rhombohedral KCd<sub>4</sub>P<sub>3</sub> (R-3m) / r2SCAN+rVV10 / computed band gap: 0.30 eV